Simulation summary

Task: estimate the ωB97X-D3(BJ) result for gaseous MnBr(CO)3 (name: bromotricarbonylmanganese).
Answer: Hirshfeld charge on Mn 0.10 e, Hirshfeld charge on Br -0.18 e and Hirshfeld partial charge on each coordinated CO 0.03 e

Q: What does r2SCAN+rVV10 give for B2H6 on a (2×2)-O overlayer at fcc hollows on Ir(111), θ_O = 1/4 ML (coverage 0.98 per nm², reacted: split into B2H4 (on Ir and O) and 2 × H (on Ir), 2 B-H bonds opened) (remark: not checked against measurements; other products may be lower)?
A: The reactive adsorption energy relative to the gas-phase molecule (negative = exothermic) is -2.37 eV.

Task: estimate the r2SCAN ΔSCF result for an Al atom (bonded to 4 O at 1.76 to 1.87 Å; bonded to the added O; 3.2 Å into the amorphous Al2O3 from the electrode's outer plane) at interstitial O (2.1 Å into the amorphous Al2O3 from the electrode's outer plane) in a stack of amorphous Al2O3 between TiN(001) electrodes with 5.2 more O per nm² (remark: atoms' shifts narrowly missed their lab check; one small model of the interface; the stack has a lower, rebuilt form; includes a wider rearrangement of the stack; atoms move off their sites; the oxide's binding energies are probably too high).
Answer: Al 2p core-level binding energy referenced to EF and calibrated against one experimental peak 74.65 eV

Task: estimate the r2SCAN+rVV10 result for the reaction P=O + NH3 → P(NH2)-OH of one molecule with one P=O bond in glassy phosphosilicate network of composition Si32P4O74 with 0.125 P atoms per Si (for one 1.45 Å P=O bond chosen for a low-energy transition state, attacked P bonded to 4 O, double-bonded O to 1 P) (remark: barely checked against measurements; the glass is a bond-switching model; other bonds change too; probably about 0.2 eV too low, to judge by coupled cluster on molecules; includes the molecule's move from another atom, where it may react more easily).
Answer: energy barrier relative to the most stable pre-reaction complex at the bond 1.62 eV

Task: estimate the rev-vdW-DF2 result for CHC(C)O adsorbed on Mo(321).
Answer: nearest-neighbour C_ads–Mo_surf distance 2.12 angstrom, nearest-neighbour O_ads–Mo_surf distance 2.14 angstrom, longest C–C bond in the adsorbed species 1.44 angstrom, d(C–H) in the adsorbate 1.10 angstrom and d(C–O) in the adsorbate 1.41 angstrom

Task: estimate the GGA-PBEsol result for polar orthorhombic HfO2 (space group 29) with cation-site Ba at 3.12% and compensating O vacancies on 1.56% of the O sublattice ((001) film, +2% biaxial strain, Hf31BaO63 SQS cell, homogeneous polarization switching via Pbcm with O crossing the cation planes) (remark: not checked against measurements).
Answer: ferroelectric switching energy barrier 164.1 meV per formula unit, E_reversed − E_initial (dopants fixed in place) -0.1 meV per formula unit and ½ΔP on switching, c-axis component 68.2 μC/cm²

Task: estimate the HSE06 + Boltzmann transport with a constant relaxation time result for LaPtGa (Pnma) (structure optimized with r2SCAN, axes chosen so that c > a > b) (remark: the same calculation in r2SCAN missed its lab check on Hall coefficients for a constant mean free path; the mean Hall coefficient's sign depends on the scattering that is assumed).
Answer: ordinary Hall effect (OHE) coefficient in a weak a-axis magnetic field at 295 K (negative for electrons) 4.41 ×10⁻¹⁰ m³/C, ordinary RH at 295 K (H ∥ b, low-field limit, negative if electron-like) -3.86 ×10⁻¹⁰ m³/C, weak-field ordinary Hall constant at 295 K for a c-axis field (positive if hole-like) 3.33 ×10⁻¹⁰ m³/C and directional mean of the ordinary Hall coefficient for ωcτ ≪ 1 at 295 K (RH < 0 for electrons) 1.29 ×10⁻¹⁰ m³/C

Task: estimate the rev-vdW-DF2//r2SCAN+rVV10 result for the reaction O-ZrCl3* + H2O → O-ZrCl2(OH)* + HCl (co-reactant's ligand exchange; following O-H* + ZrCl4 → O-ZrCl3* + HCl; the grafted Zr is bonded to one O and one OH of the surface) on α-cristobalite SiO2(101) surface with a single-silanol density of 4.9 nm⁻² (in-plane supercell area 1.63 nm²) (remark: not checked against measurements).
Answer: pre-reaction adsorption energy, negative when bound -0.90 eV, reaction energy after desorption of the gaseous product, relative to the separated reactants 0.24 eV, reaction energy ΔE, separated reactants → adsorbed products (before desorption) 0.02 eV and energy needed to release the adsorbed product into the gas phase 0.22 eV

Task: estimate the HSE06-D3(BJ)//r2SCAN+rVV10 result for the reaction AsH3(g) → AsH2* + H* (dissociative adsorption) at the two atoms of one dimer (bare As and bare As) on clean GaAs(001) beta2(2x4) (dimer in the top layer, surface cell of 2.55 nm²) (remark: r2SCAN+rVV10 missed its lab check on barriers; a higher saddle may lie on the way; the adsorbed state is at another site).
Answer: Ea (relative to the adsorbed state) 2.48 eV

Task: estimate the r²SCAN result for an O atom (bonded to 4 Zn; 3.58 Å from the defect) at interstitial H (charge -1; as a hydroxyl; nearest metals Ga at 2.4 Å, Zn at 2.5 Å, Zn at 2.6 Å, Zn at 2.7 Å and Ga at 2.9 Å) in amorphous indium gallium zinc oxide with an atomic ratio of In:Ga:Zn = 1:3:6 (remark: not checked against measurements; a learned potential made the glass; metals trap two of the electrons, and in HSE06 such forms are almost never as stable as charge +1; includes a lasting rearrangement of the glass; without the cell's charged background, about 0.2 eV higher per unit of positive charge; with the core hole its sign may differ).
Answer: initial-state contribution to the O 1s binding energy shift from the average over O atoms in the defect-free film 0.06 eV and initial-state ΔBE(O 1s) vs. the same atom without the defect -0.10 eV

Q: What does RPBE on r2SCAN geometries give for 1/2[1-11](110) slip in WSi2 (I4/mmm) (cut at d = 2.29 Å, in-plane biaxial strain ε∥ = −2% (tension positive)) (remark: not checked against measurements)?
A: The unstable SFE with out-of-plane relaxation only is 2319 mJ/m².

Q: What does transition-state theory on ωB97M-V//r2SCAN+rVV10 give for the reaction O-H* + MoO2Cl2 → O-MoO2Cl* + HCl at a full inhibitor layer of CF3COOH (bound by CF3COOH + OH* → C2O2F3* + H2O; 3.6 per nm²) on a-Al2O3 with a surface OH coverage of 7.2 per nm² (surface cell area 1.11 nm², p = 10 Pa) (remark: not checked against measurements; an unconfirmed saddle; one patch of a glass that a learned potential made; the slab has a lower form; with estimated vibrations)?
A: The Arrhenius activation energy for reaction from the adsorbed state (400 °C) is 1.54 eV, the log10[k(400 °C)/s⁻¹] for the adsorbed precursor state reacting is 1.7 and the decadic logarithm of the reaction probability per incident molecule at 400 °C is -10.4.